{"compound": "Mg3Ga2Se6", "space_group": "C2", "method": "r2SCAN", "ΔH_f [eV atom⁻¹]": -1.10}